Compound; Space group; Case; Functional; Density of states within about 0.2 eV of the Fermi level [states/eV per atom]
BaPd2Al; Pmmn; (100) surface, 6.5 Å film; PBEsol; 0.491
CaPt2AlSi; P4/nmm; -; PBEsol; 0.585